DFT results

Q: What does HSE06 give for Zn on Ge's site in α-quartz GeO2 (P3121)?
A: The PL band width W(300 K) for electron capture by the -1 state is 0.74 eV.

Task: estimate the r2SCAN+rVV10 result for (benzene)(1,3-cyclohexadiene)ruthenium adsorbed on a full inhibitor layer of acetic acid (bound by AcOH → C2H3O2* + ½ H2; 7.6 per nm²), less one molecule per cell, on bare Ru(0001) (1.57 nm² cell).
Answer: d_min(C_molecule–H_inhibitor) 2.62 angstrom, vertical position of the precursor's Ru atom relative to the topmost non-hydrogen atom of the unperturbed layer, positive above 3.6 angstrom and total Bader charge of the adsorbed molecule 0.01 e

Q: What does HISS + transition-state theory with a kT/h prefactor give for an O vacancy near the interface of amorphous HfO2 on amorphous In2O3 (0.3 Å into the amorphous In2O3 from interface 2, total charge 0, reaction: the O vacancy + H2 → 2 H on its cations) (remark: one path at one site in one model; not checked against measurements)?
A: The log10(k_reverse [s⁻¹]) at 125 °C, incl. ZPE is -0.8 and the log10(k_reverse [s⁻¹]) at 400 °C, incl. ZPE is 5.0.

Task: estimate the ωB97X-D3(BJ) result for gaseous Ta(NtBu)⁺ (singlet, cation of: (tert-butylimido)tantalum) (remark: a ground state's spin is unsure).
Answer: zero point energy (ZPE) 3.464 eV